First-principles data

formula  space group  case  functional  remark  result
the gas-phase ion-pair formation e⁻ + CF3I → CF2I⁺ + F⁻ + e⁻  -  -  CCSD(T)//ωB97X-D3(BJ)  not checked against measurements  thermochemical threshold at 0 K 9.85 eV
thermal ALD growth of Rh on the Rh(111) surface by alternating pulses of (η5-C5H4Et)Rh(CO)2 and H$_{2}$  -  doses: 10 Pa for 2 s then 100 Pa for 10 s, with 5 s purges  a mean-field microkinetic model on RPBE//rev-vdW-DF2 (worse than guessing on published processes)  this model missed its lab check; the model has no sink for the precursor's carbon, so any that stays limits growth; unlimited, CVD-like growth from an endless supply of gas, with solid C favoured  net growth per cycle (GPC) of Rh at 300 °C 1600 atoms/nm²; net growth per cycle (GPC) of Rh at 400 °C 1200 atoms/nm²
c-Si  -  K at an interstitial site (K$_{i}$), charge +1, no free-carrier scattering, 1e20 defects/cm³  HSE06 (partly with r2SCAN force constants) + T-matrix and Boltzmann transport  the same calculation in r2SCAN missed its lab check on dopants that give free carriers  mode-averaged phonon-defect scattering rate at 1 THz with only the interatomic force constants (IFCs) perturbed 0.044 ns⁻¹; mode-averaged phonon-defect scattering rate at 1.5 THz with only the interatomic force constants (IFCs) perturbed 0.23 ns⁻¹; mode-averaged phonon-defect scattering rate at 2 THz with only the interatomic force constants (IFCs) perturbed 0.77 ns⁻¹; mode-averaged phonon-defect scattering rate at 3 THz with only the interatomic force constants (IFCs) perturbed 5.9 ns⁻¹; mode-averaged phonon-defect scattering rate at 4 THz with only the interatomic force constants (IFCs) perturbed 67 ns⁻¹; mode-averaged phonon-defect scattering rate at 6 THz with only the interatomic force constants (IFCs) perturbed 190 ns⁻¹
hexagonal Mg$_{3}$Ir  P6$_{3}$/mmc  r2SCAN structure  PBEsol  -  Sharvin conductance per unit area through the (0001) plane 0.488 ×10¹⁵ S/m²; Sharvin conductance per unit area through the (10$\bar{1}$0) plane 0.445 ×10¹⁵ S/m²; Sharvin conductance per unit area through the (11$\bar{2}$0) plane 0.446 ×10¹⁵ S/m²; Sharvin conductance per unit area through the (10$\bar{1}$1) plane 0.492 ×10¹⁵ S/m²